Calculated properties

- Sc4IrCu2Ga (R-3m, #166): r2SCAN (remark: metallic, and in good metals electrons carry most of the heat) ratio of bulk to shear moduli (K/G) 2.16, speed of sound (longitudinal) 5.09 km/s, sound velocity vT (shear mode) 2.72 km/s, average acoustic velocity 3.04 km/s, TD 350 K, minimal lattice thermal conductivity (k_min) 0.88 W/mK
- Cr2(PO4)(P2O7) (C2/c): r2SCAN+U ratio of bulk to shear moduli (K/G) 1.63, speed of sound (longitudinal) 7.14 km/s, sound velocity vT (shear mode) 4.15 km/s, average acoustic velocity 4.61 km/s, TD 600 K, minimal lattice thermal conductivity (k_min) 1.6 W/mK
- SrCuScS3 (Cmcm, #63): r2SCAN ratio of bulk to shear moduli (K/G) 1.96, speed of sound (longitudinal) 5.28 km/s, sound velocity vT (shear mode) 2.91 km/s, average acoustic velocity 3.24 km/s, TD 355 K, minimal lattice thermal conductivity (k_min) 0.84 W/mK
- LaCo2In5 (Immm, #71): r2SCAN (remark: metallic, and in good metals electrons carry most of the heat) ratio of bulk to shear moduli (K/G) 1.98, speed of sound (longitudinal) 3.81 km/s, sound velocity vT (shear mode) 2.09 km/s, average acoustic velocity 2.33 km/s, TD 249 K, minimal lattice thermal conductivity (k_min) 0.57 W/mK